Simulation summary

ordered AlSb<sub>0.5</sub>P<sub>0.5</sub> (I-42d)
functional: r2SCAN+rVV10
net moment: 0.0 μB per atom

NaSeH (R3m)
functional: r2SCAN+rVV10
net moment: 0.0 μB per atom

Mo<sub>3</sub>Al<sub>8</sub> (C2/m)
functional: PBEsol, at 300 K with vibrations
volume at 300 K with vibrations by PBEsol: 14.99 Å³ per atom

AgHg(CO<sub>3</sub>)F (P1)
functional: DD-r2SCANH with spin-orbit coupling
excess of the least direct gap over the band gap by DD-r2SCANH: 0.04 eV

Ni2Be4P (P4/mmm)
functional: DFT (r2SCAN)
net moment: 0.0 μB per atom

Zr<sub>3</sub>I<sub>2</sub>Br<sub>4</sub> (Cm), start: r²SCAN
functional: G0W0 from r2SCAN
least direct gap by G0W0 from r2SCAN: 1.63 eV
excess of the least direct gap over the band gap by G0W0 from r2SCAN: 0.54 eV

Tl<sub>2</sub>Bi<sub>2</sub>MgTe<sub>5</sub> (P3m1), gap: own, wavelength: 589, thickness: 500
functional: r2SCAN with independent particles and r2SCAN's gap, where absorption reaches 1 per μm
photon energy at which absorption reaches 1 per μm: 1.22 eV

Na<sub>3</sub>Al(PO<sub>4</sub>)<sub>2</sub> (C2/c)
functional: DFT (r2SCAN)
remark: without LO-TO splitting
top optical phonon: 1193 cm⁻¹

Rb2PdH3Br3 (P31m)
functional: DFT (r2SCAN)
density: 3.80 g/cm³
energy above competing phases: 123 meV/atom
cohesive energy: 2.71 eV/atom

PtInAl (Cmce)
functional: DFT (r2SCAN)
share of sunlight that a flat surface absorbs: 27 %
plasmonic quality −ε1/ε2 at 633 nm: 1.01
reflectance at 633 nm: 69 %
transmittance of daylight through a film 10 nm thick: 32 %
contrast of the reflectance between polarisations at 633 nm: 9 points
ratio of the second-greatest to the greatest of the three principal plasma energies: 1

CaSnI<sub>4</sub> (Pmm2)
functional: HSE06+D3
volume: 39 Å³ per atom

CaMg<sub>3</sub>Te<sub>4</sub> (R-3m)
functional: r2SCAN+rVV10
density-of-states mass of the electrons: 2.20 mₑ
electron mass in the lightest direction: 0.56 mₑ
electron mass in the heaviest direction: 2.36 mₑ
electrons' distance to the next band at their edge: 1.12 eV
density-of-states mass of the holes: 0.73 mₑ
hole mass in the lightest direction: 0.23 mₑ